Computed values

[harmonic transition-state theory on RPBE//rev-vdW-DF2] conversion of the ring species cyclo[CH(CH₃)CH₂CH₂CH₂CH₂]* to cyclo[C(CH₃)CH₂CH₂CH₂CH₂]* with release of H* onto Rh(100) (remark: the reactant is unbound in this method, so this means little): log10 k_fwd (s⁻¹) at 200 °C = 2.9, log10 k_fwd (s⁻¹) at 300 °C = 4.5, log10 k_fwd (s⁻¹) at 400 °C = 5.7
[PBEsol ΔSCF on r2SCAN+rVV10 geometries] α-cristobalite SiO₂(101) surface with 4.9 Cl atoms per nm², C atom (in CH3; bonded to 3 H, and to Si of the surface) of reacted AlMe3 (split into C2H6AlCl (with Cl from the slab, with no bond to the surface) and CH3 (on Si)), coverage 0.61 per nm² (remark: its lab check passed, but had no case like this; other products may be lower): binding energy Eb of the carbon 1s level with respect to the vacuum level of the surface without adsorbates (calibrated to one measured line) = 289.68 eV
[HSE06-D3(BJ)//r2SCAN+rVV10] β-Si₃N₄(0001) terminated with 6.0 NH₂ and 6.0 NH groups per nm², reaction N-SiH2(NEt2)* + NH2 → N-SiH2(NEtCHMe)* + NH3 (hydrogen abstraction by a radical; following N-H* + SiH2(NEt2)2 → N-SiH2(NEt2)* + HNEt2; the grafted Si is bonded to one NH of the surface), 1.50 nm² cell (remark: not checked against measurements): E(separated products) − E(separated reactants) = -0.82 eV, energy of reaction with all products still adsorbed, relative to the isolated reactants = -0.97 eV, E_des of the gas-phase product = 0.16 eV
[DFT-r2SCAN] In2O3 (Ia-3), bixbyite-type structure, in tension along [111], other stresses relaxed (remark: on a coarse k-mesh that may miss the band edges): Eg at σ_max(r2SCAN) = 1.24 eV